Ni(CH3C(O)CHC(CH2)O)(acac) adsorbed on Si-terminated NiSi2(111) (acac: acetylacetonate) was studied in optB88-vdW//rev-vdW-DF2 (remark: the same calculation in rev-vdW-DF2 missed its lab check; some starts fell apart, so it may be short-lived), where its E_form using solid Ni and CH4, H2O and H2 gases as references equals 8.05 eV.
Within rev-vdW-DF2, a self-adatom on Ir(111) precovered with 3.9 C atoms nm⁻² (surface cell area 1.03 nm²) (remark: this method missed its lab check on clean surfaces; the search may have missed a lower arrangement of the layer) is found to have a formation energy with respect to Ir(s) of 1.71 eV and an adsorption energy relative to that on the clean surface (positive = destabilized) of -0.12 eV.
Within optB88-vdW//rev-vdW-DF2, SiCl2I(ads) on Mo3Si(110) with Si termination (remark: the same calculation in rev-vdW-DF2 missed its lab check) is found to have an E_f (vs. HCl(g), SiH4(g), HI(g), H2(g)) of -4.06 eV.
Ta(NH2)(HF)F4 adsorbed on N-terminated ε-TaN(10-11) was studied in r2SCAN+rVV10//rev-vdW-DF2 (remark: the same calculation in rev-vdW-DF2 missed its lab check; some starts fell apart, so it may be short-lived), where its E_form using solid Ta and HF, NH3 and H2 gases as references equals -9.71 eV.
C* on Rh(111) with 9.9 pre-adsorbed CO* per nm² (surface cell area 1.01 nm²) was studied in r2SCAN+rVV10//rev-vdW-DF2 (remark: the same calculation in rev-vdW-DF2 missed its lab check on clean surfaces; the slab's lower magnetic state isn't used), where its E_form using CH4 gas and H2 gas as references equals 2.14 eV and its adsorption energy relative to that on the clean surface (positive = destabilized) equals 0.74 eV.
c-C(CHCH)CCHCHCHCH/Ru(10-15) was studied in rev-vdW-DF2 (remark: this method missed its lab check), where its E_form using CH4 gas and H2 gas as references equals 6.03 eV.
Within RPBE//rev-vdW-DF2, CH2CCHCH adsorbed on Si-terminated PtSi(011) (axes b < a < c) (remark: the same calculation in rev-vdW-DF2 missed its lab check) is found to have an E_form using CH4 gas and H2 gas as references of 4.76 eV.
O vacancy near the amorphous Al2O3/amorphous In3GaZn2O8 interface (5.2 Å from interface 1 in a-Al2O3, coordinated by 4 Al, EF at the a-In3GaZn2O8 VBM, chemical potential referenced to O2 molecules) was studied in HISS (remark: one site in one model; not checked against measurements), where its E_form(q = +1) equals 3.27 eV and its E_form(q = 0) equals 7.09 eV.
Within HSE06 (relaxed in HSE06), N_O in amorphous Ga-Zn oxide (Ga:Zn = 5:1) (O site, pre-defect bonds to Ga of 1.87/1.93/1.95 Å, EF = EC, vs. ½N2 and ½O2) (remark: a learned potential made the glass; not checked against measurements, and a related check on crystals missed; one site in one model) is found to have an E_form, charge state +1 of 6.12 eV, an E_form, charge state 0 of 4.71 eV and an E_form, charge state -1 of 3.26 eV.
CH2CNCH2(ads) on CoSi2(111) with Si termination was studied in r2SCAN+rVV10//rev-vdW-DF2 (remark: the same calculation in rev-vdW-DF2 missed its lab check), where its ΔE_form with CH4, NH3 and H2 gases as the energy reference equals 4.48 eV.
Within HISS, an O vacancy near the Si(001)/SiO2 boundary (model no. 3) (5.6 Å into a-SiO2 from interface 1, 2 Si neighbors (EF = E_VBM of Si, μ set by O2 molecules)) (remark: one site in one model; not checked against measurements) is found to have an E_form(q = +2) of 7.51 eV and an E_form(q = 0) of 6.41 eV.
Within r2SCAN+rVV10//rev-vdW-DF2, MoF adsorbed on Si-terminated hexagonal MoSi2(10-11) (remark: the same calculation in rev-vdW-DF2 missed its lab check) is found to have a formation energy relative to Mo(s), HF(g) and H2(g) of -1.01 eV.